Computed values

compound	system	functional	remark	quadrupole coupling C_Q of ¹⁷O [MHz]
amorphous InGaZnO4 (cooled at 270 K/ps)	O atom (bonded to 2 In and 1 Ga; 2.68 Å from the defect) at interstitial H (charge -1; as a hydroxyl; nearest metals Ga at 2.5 Å, In at 2.7 Å, Zn at 3.0 Å, In at 3.4 Å and In at 3.5 Å)	HSE06 on r2SCAN geometries	such values missed their lab check; a learned potential made the glass; it may ionize in a larger cell; metals trap two of the electrons, and in HSE06 such forms are almost never as stable as charge +1	5.33
amorphous InZnO_x (In/Zn = 1/3)	O atom (bonded to 1 In and 3 Zn at 2.02 to 2.17 Å) (the lower in coupling of 2 such), pristine, quenched model 4	LAK on r2SCAN geometries	such values missed their lab check; a learned potential made the glass	-0.59